First-principles data

Formula & Space group & System & Method & Remark & Work function Φ [eV] \\
\hline
SrAgCrTe$_3$ & P2$_1$/m & (001) face, 9.4 Å film & optB88-vdW & - & 5.13 \\
BaRhCu$_2$ & - & (11$\bar{2}$0) slab, about 8 Å thick (on the ordered crystal's own axes), with Pd for the outermost Cu & DFT-r2SCAN & - & 3.37 \\
Sr$_4$S$_3$ & R$\bar{3}$m & (10$\bar{1}$1) face, 10.9 Å film & DFT-r2SCAN & - & 3.41 \\
ScWO4 & Cmmm & (010) surface, 10.4 Å film & DFT-HSE06 & doubtful & 4.19 \\
LaZn4 & Cmcm & (110) surface, 15.9 Å film & DFT-r2SCAN & - & 3.52 \\
SnO (tin(II) oxide) & - & N$_{O}$ defect in a sheet, 5.56% N & DFT-r2SCAN & - & 5.21 \\
RhCu & I4$_1$/amd & (001) face, 11.1 Å film & DFT-HSE06 & - & 4.91 \\
RbK2PtO4 & I-4m2 & (100) surface, 6.3 Å film & DFT-HSE06 & - & 4.43 \\
ZrSnTe$_4$ & - & freestanding sheet & DFT-HSE06 & doubtful: this k-mesh is coarse for a metal & 5.46 \\
Ti6CO2 & Pnnm & (001) surface, 13.3 Å film & DFT-r2SCAN & - & 3.15 \\
TiCoSi$_4$ & R$\bar{3}$m & (11$\bar{2}$0) face, 9.0 Å film & optB86b-vdW & - & 4.62 \\
CuAl2Se4 & I-42m & (101) surface, 14.3 Å film & r²SCAN+SOC & - & 5.96 \\
CrP4 & C2/c & (001) surface, 10.6 Å film & DFT (LDA) & - & 5.38 \\
B19 VPt & Pmma & (001) surface, 14.2 Å film & DFT-PBEsol & - & 5.14 \\
Au$_6$GeBi$_2$ & P$\bar{3}$m1 & (0001) face, 17.4 Å film & DFT-HSE06 & - & 4.62 \\
La$_8$AgCu$_2$ & C2/m & (110) face, 9.9 Å film & DFT-r2SCAN & - & 2.64 \\
VRhSb & F$\bar{4}$3m & (110) face, 6.4 Å film & DFT (LDA) & - & 4.47 \\
LaIrSbO & P4/nmm & (100) face, 6.3 Å film & DFT-PBEsol & - & 3.62 \\
TiTa$_2$NbC$_4$ & I$\bar{4}$m2 & (100) face, 11.0 Å film & HSE12s & - & 3.55 \\
LaPdCuGa & R3m & (11$\bar{2}$0) face, 8.7 Å film & DFT-HSE06 & - & 3.70 \\
PtGeTe & Pca2$_1$ & (010) face, 12.6 Å film & TPSS & - & 4.93 \\
FeRh$_5$Ga$_4$ & P4/mmm & (110) face, 4.2 Å film & DFT-r2SCAN & - & 4.75 \\
Y$_3$Pd$_2$Ga$_3$Ge & P$\bar{6}$2m & (10$\bar{1}$0) face, 6.4 Å film & DFT-r2SCAN & - & 3.24 \\
LaAg$_2$Al$_2$ & P4/nmm & (100) face, 6.6 Å film & r²SCAN+D3(BJ)-ATM & - & 3.61 \\
NbVB & I4/mmm & (001) surface, 6.5 Å film & DFT-HSE06 & - & 3.55 \\
YSc$_2$Al & P4mm & (110) face, 9.4 Å film & DFT (LDA) & - & 2.78 \\
Hf4GeC2Bi & P-6m2 & (11-20) surface, 8.3 Å film & r²SCAN+SOC & - & 3.85 \\
La$_3$ZnN & - & (11$\bar{2}$0) slab, about 11 Å thick (on the ordered crystal's own axes), with Lu for the outermost La & DFT-HSE06 & - & 2.51 \\
MgEr$_2$ & I4/mmm & (001) face, 6.6 Å film & PBEsol+SOC & - & 2.96 \\
Pd$_6$NiIn$_5$ & Immm & (001) face, 12.9 Å film & DFT-PBEsol & - & 4.47 \\
Nb3N & Pnma & (100) surface, 8.2 Å film & DFT-PBEsol & - & 3.73 \\
AgCuZn$_2$ & R$\bar{3}$m & (11$\bar{2}$0) face, 6.9 Å film & DFT-PBEsol & - & 4.34 \\